Calculations on Sr₆TeSe₂S₃ (C2/m) with DFT (r2SCAN) yield a r2SCAN gap without the coupling of 2.30 eV.